compound  space group  functional  remark  result
C10H11NO8Zn  P21  r2SCAN+rVV10  -  C44 24.5 GPa; C55 25.3 GPa; C66 20.6 GPa; C15 12.3 GPa; C25 1.1 GPa; C35 24.7 GPa
Cs3Y2PuTe6  #12  HSE06  -  theoretical smallest direct gap 2.10 eV
W3Mo  #10  r2SCAN  -  ε2 at 0.5 eV excluding the intraband (Drude) term 19; ε2 at 0.75 eV excluding the intraband (Drude) term 26; ε2 at 1 eV excluding the intraband (Drude) term 20; ε2 at 1.25 eV excluding the intraband (Drude) term 18; ε2 at 1.5 eV excluding the intraband (Drude) term 19; ε2 at 2 eV excluding the intraband (Drude) term 27
PmHICl  R3m  r2SCAN+rVV10  4f levels left out  convex hull distance ΔE_hull 9 meV per atom; ρ 5.23 g/cc; E_form (SOC) -1.757 eV/atom
C12H12N2O3  #2  r2SCAN+rVV10  -  average volume per atom 8.9 Å3/atom
Tl3CuF6  #139  r2SCAN+U  -  6s orbital population per Tl atom (occupied states) 1.6; mean energy of the filled thallium 6s states measured from the valence band edge -4.08 eV; 6p orbital population per Tl atom (occupied states) 0.5; mean energy of the filled thallium 6p states measured from the valence band edge -4.96 eV; 3d orbital population per Cu atom (occupied states) 9.1; mean energy of the filled copper 3d states measured from the valence band edge -4.11 eV
BaBiO3  #12  r2SCAN  -  E_form -1.95 eV/atom
Ca2PtAu3Ga4  #115  r2SCAN  -  theoretical VBM–CBM gap 0.00 eV